Computed values

When BaSeO3 in P21/m is calculated with WC, the computed smallest valence-to-conduction band gap at the same k-point is 3.661 eV. When Pb3Cd3S2Se4 in P4mm (+1.6% biaxial (110) strain at constant perpendicular cell length) is calculated with r2SCAN, the elastic strain energy is 4.436 meV atom⁻¹ and the average in-plane stress (tensile positive) is 1.795 GPa. We ran PBE0@PBE on LaAlO3 in I4/mcm (+3% uniaxial strain along [001]) and found that its computed smallest valence-to-conduction band gap at the same k-point is 5.756 eV. Experiment gives unstrained LaAlO3 (perovskite, R-3c) a band gap of 5.6 eV. We ran PBEsol on fluorite HfH2 (remark: without LO-TO splitting) and found that its maximum zone-center phonon frequency (no LO-TO splitting) is 1289 cm-1.